Computed values

## low-density amorphous InGaZnO4 (4.75 g/cm³), Zn atom (with a share of the trapped electrons; neighbours O at 1.96, 2.05 and 2.05 Å; nearest metal In at 2.70 Å; 3.64 Å from the defect) at interstitial H (charge -1; as a hydroxyl; nearest metals Zn at 2.5 Å, In at 2.9 Å, Ga at 3.3 Å, Ga at 3.4 Å and Zn at 3.6 Å)
DFT-r2SCAN results
remark: such values missed their lab check; a learned potential made the glass; it may ionize in a larger cell; metals trap two of the electrons, and in HSE06 such forms are almost never as stable as charge +1
zinc-67 quadrupolar coupling C_Q: 27.9 MHz
EFG tensor asymmetry: 0.32

## H2O2-mediated Zr–O bond scission in the ZrO2 model cluster Zr(OH)3-OZr(OH)3 in water without cleavage of the etchant's O–O bond, pathway with the entering group first bound to the metal, at 1 M etchant with 3 more explicit waters
PBE0-D3(BJ)/SMD//B3LYP-D4 results
remark: this method missed its lab check; includes the metal's uptake of water; the metal may hold too few waters; forms with a further bridge, which can be much lower, were left out
ΔGRC relative to isolated reactants (T = 25 °C): -37.4 kJ/mol
free energy of the Zr–O bond-forming transition state TS1 relative to the isolated reactants at 25 °C: -21.9 kJ/mol
Gibbs free energy at 25 °C of intermediate Int1 (after the metal binds a new ligand other than water, before bond cleavage) referenced to the infinitely separated reactants: -38.8 kJ/mol
ΔG‡(TS2, H transfer) measured from the separated reactants at 25 °C: -39.2 kJ/mol
Gibbs free energy of the second intermediate (bond intact, new non-water ligand on the metal) relative to the separated reactants at 25 °C: -54.5 kJ/mol
ΔG of TS3 vs. separated reactants (Zr-O bond forming, 3 H transfers, 25 °C): -32.8 kJ/mol

## bare Mo(110), reaction SiPh(OMe)3 → SiPh(OMe)2* + OMe* (SiPh(OMe)3 = trimethoxy(phenyl)silane), 1.12 nm² cell, gas at 10 Pa
transition-state theory on optB88-vdW//r²SCAN+rVV10 results
remark: r2SCAN+rVV10 missed its lab check on sticking probabilities; crowded by its periodic images
activation energy for reaction out of the adsorbed state from the Arrhenius equation at 250 °C: 0.48 eV
log10[k(250 °C)/s⁻¹] for the adsorbed precursor state reacting: 7.6
log10 of the reverse rate constant in s⁻¹ at 250 °C: 2.8
log10(r_fwd / s⁻¹) per site at 250 °C, reverse reaction neglected: 4.2

## amorphous multicomponent oxide with In, Ga and Zn cations in a mole ratio of 1:1:4, O atom (bonded to 1 Ga and 3 Zn; 3.93 Å from the defect) at interstitial H (charge +1; as a hydroxyl; nearest metals In at 2.5 Å, Zn at 2.5 Å, Zn at 2.5 Å, Zn at 2.7 Å and In at 2.8 Å)
DFT-r2SCAN results
remark: not checked against measurements; a learned potential made the glass; includes a lasting rearrangement of the glass; without the cell's charged background, about 0.2 eV higher per unit of positive charge; with the core hole its sign may differ
initial-state contribution to the O 1s binding energy shift from the average over O atoms in the defect-free film: -0.22 eV
O 1s binding energy shift in the initial-state approximation, relative to the same atom without the defect: -0.10 eV

## amorphous Si2N2O (1.7 NH2/nm², 3.4 OH/nm², 3.4 NH/nm²), reaction N-H* + SiMe3(NMe2) → N-SiMe3* + HNMe2 (SiMe3(NMe2) = (dimethylamino)trimethylsilane), A = 1.18 nm² per cell
r²SCAN+rVV10 results
remark: this method missed its lab check on barriers; its edge-sharing tetrahedra may be unusually reactive; one patch of a glass that a learned potential made; the slab has a lower form
activation barrier from the adsorbed state: 1.19 eV
ETS relative to the separated reactants: 0.38 eV

## SiO2 glass with six Si atoms per OH group (represented by Si36O75H6), reaction Si-O + NH3 → Si-NH2 + H-O of one molecule with one Si-O bond, one typical bond, r = 1.61 Å, θ(Si–O–Si) = 156°, nearest neighbors of attacked Si: 4 O, of leaving O: 2 Si
r²SCAN+rVV10 results
remark: not checked against measurements; the glass is a bond-switching model
energy of the pre-reaction complex relative to the gas-phase molecule and the bare glass: -0.36 eV

## the reaction SiF2* → SiF* + F* on Ir(211)
optB88-vdW//rev-vdW-DF2 results
remark: not checked against measurements
surface reaction energy ΔE, each adsorbate in its own cell: 0.21 eV

## Si (001) (2×1 phase, H-capped elsewhere), band of the symmetric Si-H stretch of SiH3 bonded to Si (2 modes per cell) at the reacting site after the step Si2H6(g) → SiH3* + SiH3* (at the two atoms of one dimer (bare Si and bare Si)), in-plane cell area of 2.4 nm²
r²SCAN+rVV10 results
remark: not checked against measurements; this method's intensities are noisy on Si and Ge, and weak ones by twofold or more; the product may have lower forms
infrared intensity per cell for polarization perpendicular to the surface: 39 km/mol